We ran r2SCAN+rVV10 on Ta (110) on a rock salt-structured HfN (110) substrate and found that its interfacial work of separation is 3.90 J m⁻², its adhesion work (no more than twice the surface energy of the metal) is 3.90 J m⁻², its wetting angle is 69 deg and its interlayer distance at the interface is 2.16 Å.

We ran a dielectric-dependent hybrid + SOC on the junction between β-AlIn0.25Ga0.75O3 and β-Al1.25In0.25Ga0.5O3, coherently strained to (001)-oriented β-Ga2O3 and found that its conduction band offset E_c(second layer) − E_c(first layer) is 0.130 eV, its calculated band gap E_g of the first layer is 5.706 eV and its calculated band gap E_g of the second layer is 5.923 eV.

We ran r2SCAN+rVV10 with HSE06 band edges on the WSeS/HfSSe vdW heterojunction (remark: this method failed a lab check: barrier for holes) and found that its valence band offset E_v(bottom layer) − E_v(top layer) is -0.292 eV.

We ran r²SCAN on H-terminated diamond (100) with a Nb3In overlayer and found that its interfacial energy σ is 1.60 J m⁻².

When a hexagonal C (0001)/hexagonal La (0001) junction is calculated with r2SCAN+rVV10, the interfacial work of separation is 1.25 J m⁻², the minimum distance across the interface d_min is 2.71 Å and the contact potential across the interface is 0.95 eV.

When CdSe (0001) with a RhIn overlayer is calculated with r2SCAN with HSE06 band edges (remark: this method failed its lab check), the electron injection barrier is 0.00 eV and the hole injection barrier is 1.41 eV.

When a-ZrO2 with a Co3Ta metal gate is calculated with r²SCAN (remark: a learned potential made the glass; this method failed a lab check: effective work function on HfO₂), the effective workfunction Φ_eff is 4.106 eV.

When the a-Lu2Si2O7/GaN interface is calculated with r2SCAN with hybrid band edges (remark: a learned potential made the glass; this method failed a lab check: barrier for electrons), the conduction band offset (CBO, the insulator relative to the semiconductor) is 2.745 eV.

We ran r2SCAN+rVV10 with HSE06 band edges on TaRuSb (100)/SrTiO3 (100) and found that its valence band offset E_v(film) − E_v(substrate) is 2.72 eV and its conduction band offset E_c(film) − E_c(substrate) is 0.64 eV.

When Si (110) with an YZn overlayer is calculated with r2SCAN with HSE06 band edges (remark: this method failed its lab check), the electron injection barrier is 0.31 eV and the hole injection barrier is 0.81 eV.

When NiAl (110) on a Mo-terminated tungsten carbide-structured MoC (0001) substrate is calculated with r2SCAN+rVV10, the interfacial work of separation is 4.07 J m⁻², the adhesion work (no more than twice the surface energy of the metal) is 4.00 J m⁻², the wetting angle is 0 deg and the interlayer distance at the interface is 2.25 Å.

We ran r2SCAN+rVV10 with HSE06 band edges on the monolayer WSSe (Se side down)/Ta (110) interface (remark: this method failed a lab check: a barrier's change between two contacts, against spectra) and found that its electron injection barrier is 0.943 eV and its hole injection barrier is 0.987 eV.

We ran r2SCAN+rVV10 on a Ta2Si (112)/Ti3O (0001) junction and found that its interfacial work of separation is 4.66 J m⁻², its minimum distance across the interface d_min is 2.56 Å and its contact potential across the interface is -0.52 eV.

We ran dielectric-dependent PBE0 on amorphous Zn0.6Ba0.4O1 on GaN (remark: a learned potential made the glass) and found that its calculated band gap of the dielectric is 3.999 eV.

We ran r2SCAN with HSE06 band edges on NbC on GaSb(001) (remark: this method failed a lab check: a barrier's change between two contacts on one III–V crystal; this method failed a lab check: a barrier's change between two nitrides or other such compounds on Si or Ge) and found that its electron injection barrier is 0.28 eV and its hole injection barrier is 0.26 eV.

When an YCu5 (10-10)/TaAs (103) junction is calculated with r2SCAN+rVV10, the interfacial work of separation is 2.42 J m⁻², the minimum distance across the interface d_min is 2.22 Å and the contact potential across the interface is -1.44 eV.

When ZnO (000-1) with a FeSn overlayer is calculated with r2SCAN with HSE06 band edges (remark: this method failed its lab check), the electron injection barrier is 0.12 eV and the hole injection barrier is 2.38 eV.

When substitutional N on the Ge site at the NiGe(101)/Ge(111) interface (impurity sheet density 1.79×10¹⁴ cm⁻²) is calculated with r²SCAN (remark: another sort of site lies lower; the Fermi level reaches a band edge; an idealized interface; this method failed its lab check), the dopant-induced shift of the electron Schottky barrier is 0.09 eV.

We ran r2SCAN with hybrid band edges on the a-Ga0.6Si0.4O1.46N0.16/4H-SiC interface (remark: a learned potential made the glass; this method failed a lab check: barrier for electrons) and found that its conduction band offset (CBO, the insulator relative to the semiconductor) is 0.354 eV.

We ran r2SCAN with HSE06 band edges on c-BN (001) with an YRh2 overlayer (remark: this method failed its lab check) and found that its electron injection barrier is 3.72 eV and its hole injection barrier is 2.06 eV.

We ran HSE06 + SOC on GaAs/Hg0.125Zn0.125Mg0.75S on GaAs(110) (remark: this method failed a lab check: barrier for electrons) and found that its conduction band offset E_c(second layer) − E_c(first layer) is 0.009 eV.

We ran r2SCAN+rVV10 on AgInS2 (103)/CuInSe2 (103), lattice match 3 (remark: not checked against measurements) and found that its valence band offset E_v(film) − E_v(substrate) is -0.67 eV and its conduction band offset E_c(film) − E_c(substrate) is 0.11 eV.

We ran r²SCAN on InP (100) with a Hf2Au overlayer and found that its interfacial energy σ is -0.31 J m⁻².

When Si (110) with a TaSi2 overlayer, with S segregated at the interface is calculated with r²SCAN, the interfacial energy σ is 1.31 J m⁻².